DFT results

crystal  space group  method  average distance from the Tl site to its 12 nearest neighbors [Å]
Tl5Ga3  C2/m  DFT (PBEsol)  3.279